* a-InGaZnO4 (low density, 4.75 g/cc), O atom (bonded to 2 Ga and 1 Zn; 2.83 Å from the defect) at an O vacancy holding one H (charge +1; as H on metal; the missing O was bonded to 2 In and 1 Ga; nearest metals Ga at 1.7 Å, In at 2.0 Å, In at 2.4 Å, Ga at 3.3 Å and Zn at 3.8 Å): LAK on r2SCAN geometries (remark: such values missed their lab check; a learned potential made the glass; the sign means little, as η is near 1) ¹⁷O quadrupolar coupling constant C_Q -4.52 MHz